crystal	system	functional	remark	lg(r/s⁻¹) per free surface site, gas → TS, 1 Torr, 400 °C	lg(r/s⁻¹) per free surface site, gas → TS, 1 Torr, 600 °C	lg(r/s⁻¹) per free surface site, gas → TS, 1 Torr, 800 °C	lg(r/s⁻¹) per free surface site, gas → TS, 1 Torr, 1000 °C
H/Si(110)	reaction GeH4(g) + H* → GeH3* + H2(g) (exchange with a surface group; the molecule's Ge atom gives one of its own H atoms to the leaving group, and takes the surface's) at a surface Si atom, surface cell area 1.25 nm²	transition-state theory on ωB97M-V//r²SCAN+rVV10 with a CCSD(T) cluster correction	not checked against measurements	-10.0	-6.4	-4.1	-2.5